Simulation summary

ordered WS0.25Te1.75, free-standing 2D crystal
functional: PW91
density of states within about 0.2 eV of the Fermi level: 0.185 states/eV per atom

NbMoS2Se2 (P3m1), +1.6% biaxial strain in the (0001) plane
functional: GFN1-xTB (tight binding)
density of states within about 0.2 eV of the Fermi level: 0.801 states/eV per atom
energy relative to the unstrained cell: 4.284 meV/atom
mean in-plane stress, positive in tension: 2.230 GPa